Computed values

Crystal  Symmetry  Case  Functional  Remark  Result
gas-phase reaction RuBr3 + NH3 → RuBr2(NH2) + HBr  -  -  ωB97M-V//PBE0-D3(BJ)  not checked against measurements; a ground state's spin is unsure  reaction enthalpy at 298 K 46.6 kJ/mol; Gibbs energy of reaction at 298 K and 1 bar 51 kJ/mol; Gibbs energy of reaction at 500 K and 1 bar 52 kJ/mol; Gibbs energy of reaction at 700 K and 1 bar 52 kJ/mol
an isolated pair of neutral Sb and Bi atoms  -  lowest electronic state found, relative to the separate atoms  scalar-relativistic MP2  not checked against measurements  interaction energy (0.9 Å apart) 595.1 eV; interaction energy (1 Å apart) 377.2 eV; interaction energy (1.1 Å apart) 240.9 eV
third transition state in the aqueous cleavage of the Ge-Si bond of Ge(SiH3)(OH)2-SiH3 (a cluster model of SiGe) by HF with H3O⁺  -  3 further explicit waters, etchant at 1 mol/L, its parts already together, associative path; at this point: 2 H transfers  ωB97M-V/SMD//B3LYP-D4  -  intrinsic atomic orbital charge on the central Ge 1.36 e; intrinsic atomic orbital charge on the leaving Si -0.10 e
otherwise chlorine-terminated Si(001) 2x1 surface  -  reaction GeH4(g) → GeH3* + H* (dissociative adsorption) at the two atoms of one dimer (bare Si and bare Si), 2.36 nm² cell  transition-state theory on HSE06-D3(BJ)//r2SCAN+rVV10 with a CCSD(T) cluster correction  r2SCAN+rVV10 missed its lab check on barriers  log10 of the rate of crossing the barrier in s⁻¹ (from the gas at 1 Torr, per free site, 400 °C) 3.5; log10 of the rate of crossing the barrier in s⁻¹ (from the gas at 1 Torr, per free site, 600 °C) 3.4; log10 of the rate of crossing the barrier in s⁻¹ (from the gas at 1 Torr, per free site, 800 °C) 3.4; log10 of the rate of crossing the barrier in s⁻¹ (from the gas at 1 Torr, per free site, 1000 °C) 3.4; log10 of the rate constant of crossing the barrier in s⁻¹ (from the adsorbed state, 400 °C) 9.6; log10 of the rate constant of crossing the barrier in s⁻¹ (from the adsorbed state, 600 °C) 10.2
the aqueous cleavage of the Y-O bond of Y(OH)F(H2O)-OY(OH)2(H2O) (a cluster model of Y2O3) by HF  -  3 further explicit waters, etchant at 1 mol/L, a path on which the metal first binds the new group  ωB97M-V/C-PCM//B3LYP-D4  this method missed its lab check; includes the metal's uptake of water; the metal may hold too few waters; forms with a further bridge, which can be much lower, were left out  Gibbs energy of the reactant complex relative to the separated reactants (25 °C) -147.9 kJ/mol; Gibbs energy of the first transition state relative to the separated reactants (Y-F forms, 25 °C) -94.0 kJ/mol; Gibbs energy of the first intermediate relative to the separated reactants (with the bond whole and a new group other than water on the metal, 25 °C) -172.1 kJ/mol; Gibbs energy of the second intermediate relative to the separated reactants (with the bond whole and a new group other than water on the metal, 25 °C) -116.7 kJ/mol; Gibbs energy of the third transition state relative to the separated reactants (Y-O breaks, 25 °C) -117.4 kJ/mol; Gibbs energy of the product complex relative to the separated reactants (25 °C) -99.6 kJ/mol
clean TiN (100) facet  -  reaction MoCp2H2 → MoH2(C5H5)* + C5H5* (MoCp2H2 = bis(cyclopentadienyl)dihydridomolybdenum) at a full inhibitor layer of butanethiol (bound by BuSH → C4H9S* + ½ H2; 5.6 per nm²), 1.78 nm² cell, gas at 10 Pa  transition-state theory on rev-vdW-DF2//r2SCAN+rVV10  not checked against measurements; from a constrained structure, not a true saddle; the final products' energy is unknown; the inhibitors move aside, over an unknown barrier; the reference layer relaxed to a lower form; with estimated vibrations  log10 of the net rate per site in s⁻¹, ignoring competing reactions (150 °C) -92.7; log10 of the net rate per site in s⁻¹, ignoring competing reactions (250 °C) -75.2; log10 of the net rate per site in s⁻¹, ignoring competing reactions (350 °C) -63.2
a shorted capacitor of tetragonal (P4mm) PbTiO3 (001) between V(001) electrodes  -  16 cation planes thick, ending in TiO2 below and PbO above, bcc V strained to fit the film, abrupt single-domain model, polarized toward the top interface  r2SCAN+rVV10  not checked against measurements; the electrode is strained by up to 7.9%; carriers spilled into the film in r2SCAN+rVV10, so barriers and fields reflect a pinned band edge, not the interface  out-of-plane zero-field polarization of the structure in the film's middle 96.3 μC/cm²; electric displacement field in the film's middle 96.5 μC/cm²
the reaction MoF* → Mo* + F* on Mo(321)  -  -  RPBE//rev-vdW-DF2  this method puts whole depositions too far uphill  reaction energy (each species adsorbed separately) -0.10 eV
Al3Zr  Pm-3m, No. 221  Zr_Al center  RPBE + dilute-defect thermodynamics  not checked against measurements  effective formation energy at low temperature (stoichiometric crystal) 0.80 eV
SiH2(NMe2)2 adsorbed on β-Si3N4(0001) with 6.0 NH2 and 6.0 NH per nm²  -  coverage 0.67 per nm², intact  rev-vdW-DF2//r2SCAN+rVV10  not checked against measurements  adsorption energy (negative if bound) -0.46 eV
bare Co(0001)  -  F atom (bonded to 3 Co of the surface; one of 2 alike) of reacted F2 (split into 2 × F (on Co)), coverage 1.19 per nm²  RPBE ΔSCF on r2SCAN+rVV10 geometries  not checked against measurements; other products may be lower  core-level F 1s binding-energy shift (relative to F bonded to F in gaseous F2, after adding the adsorbate-free surface's work function) -8.13 eV
missing O atom near the interface of a SiO2 film on Si(111)  -  1.0 Å into the amorphous SiO2 from interface 2, at a site bonded to 2 Si  HSE  one site in one model; not converged with the cell's size; this method missed its lab check  effective correlation energy U (charge +1) -2.08 eV
a-SiN:H ([H] = 20 at.%, cell composition Si44N62H26)  -  reaction Si-H + H2S → Si-SH + H2 of one molecule with one Si-H bond, at one 1.47 Å bond picked as typical, with the attacked Si bonded to 1 H and 3 N, and the leaving H to 1 Si  transition-state theory on r2SCAN+rVV10  not checked against measurements; the glass is a bond-switching model; other bonds change too; may be several orders of magnitude too high; leaves out any barrier to the bond's final parting; no tunnelling or back reaction  log10 of the rate constant in s⁻¹ (once the molecule is beside the bond, 25 °C) -13.6; log10 of the rate per bond in s⁻¹ (in equilibrium with the gas at 1 bar, 25 °C) -29.4
the reaction N2* → 2 N* on Ir(111) precovered with 13.6 F per nm²  -  1.03 nm² cell  RPBE//rev-vdW-DF2  not checked against measurements  reaction energy (each species adsorbed separately) 3.09 eV
reaction SiH2Cl2(a) → SiH2Cl(a) + Cl(a) on δ-Ni2Si(100), Ni termination, b < a < c axis convention  -  -  rev-vdW-DF2  it probably has a faster way to split  Cl-Si distance in the transition state (breaking bond) 2.90 Å; magnitude of the transition state's imaginary frequency (rigid slab) 133 cm-1; net Bader charge on the adsorbate in the transition state -0.21 e; zero-point correction to the forward barrier -0.03 eV
zinc-blende BP  F-43m, No. 216  As_B center, charge +2, no free-carrier scattering, 1e20 defects/cm³  PBEsol (partly with r2SCAN force constants) + T-matrix and Boltzmann transport  the same calculation in r2SCAN missed its lab check on dopants that give free carriers; from a small supercell, whose images affect the defect strongly  lattice thermal conductivity at 300 K (with only the defect's mass change) 171 W/(m K); lattice thermal conductivity at 300 K (with only the defect's force-constant change) 342 W/(m K)